Calculated properties

Task: estimate the rMS-RPBEl result for MgZn3Se2STe (space group Pm).
Answer: mean atomic volume 24.8 Å³/atom

Task: estimate the HSE06 hybrid DFT result for BaHfAs2O8 (space group C2/m).
Answer: mean atomic volume 16.1 Å³/atom

Task: estimate the MS-PBEl result for PtAg3 (space group Pm-3m) (+2% uniaxial strain along [111]).
Answer: mean atomic volume 16.5 Å³/atom

Task: estimate the DFT (PBEsol) result for Na2MgSiS4 (space group I-42m).
Answer: mean atomic volume 19.6 Å³/atom

Q: What does HSE06 hybrid DFT give for Sc3MgAg2 (space group P4/mmm)?
A: The mean atomic volume is 21.3 Å³/atom.

Task: estimate the PET-OMat-S (machine-learned potential) result for Cd5ZnSTe5 (space group P3m1).
Answer: mean atomic volume 33.4 Å³/atom

Q: What does DFT (PBEsol) give for HgPb2Br4 (space group C2/m)?
A: The mean atomic volume is 36.6 Å³/atom.

Task: estimate the r2SCAN meta-GGA result for Ag5AuIn2 (space group I4/mmm).
Answer: mean atomic volume 18.4 Å³/atom

Q: What does DFT (PBEsol) give for La3O2S (space group P-3m1)?
A: The mean atomic volume is 18.9 Å³/atom.

Q: What does MS2 give for Ga2Al2N3As (space group P3m1) (at 5 GPa)?
A: The mean atomic volume is 12.6 Å³/atom.

Task: estimate the DFT-LDA result for Ir4Sn3Pb5 (space group P-43m).
Answer: mean atomic volume 22.7 Å³/atom

Task: estimate the SevenNet-l3i5 (machine-learned potential) result for NaBiF4 (space group P4/mmm).
Answer: mean atomic volume 14.6 Å³/atom